Simulation summary

trigonal Ni2V2TeSeBr4 (space group #156) was studied in r2SCAN meta-GGA, where its density equals 5.02 g/cm³, its energy above competing phases equals 28 meV/atom, its cohesive energy equals 3.73 eV/atom and its states at Fermi level equals 0.30 per eV per atom.